{"compound": "Ba2MgF6", "space_group": "I4/mmm", "method": "HSE06 hybrid DFT", "theoretical E_gap [eV]": 9.1}